First-principles data

Q: What does transition-state theory on r2SCAN+rVV10 (no better than guessing on published processes) give for the initial uptake of RuO4 after the inhibitor 1,2,4-triazole (100 Pa; a full layer wherever it stays) on bare TiN(100) against amorphous SiO2 terminated by 4.1 OH per nm² (precursor at 10 Pa) (remark: this method missed its lab check on sticking probabilities; first steps on ideal surfaces, not a film's selectivity; one patch of a glass that a learned potential made; the limits are for a further step that takes 1 s or no time; the slab has a lower form; this approach missed its lab check on selectivity; uptake on TiN(100) is rough)?
A: The lower limit of log10 of the uptake rate on TiN(100) over that on SiO2 at 150 °C is 0.4, the lower limit of log10 of the uptake rate on TiN(100) over that on SiO2 at 250 °C is 0.4, the lower limit of log10 of the uptake rate on TiN(100) over that on SiO2 at 350 °C is 0.5, the upper bound on log10(r_TiN(100)/r_SiO2) at 150 °C is 12.4, the upper bound on log10(r_TiN(100)/r_SiO2) at 250 °C is 12.5 and the upper bound on log10(r_TiN(100)/r_SiO2) at 350 °C is 12.5.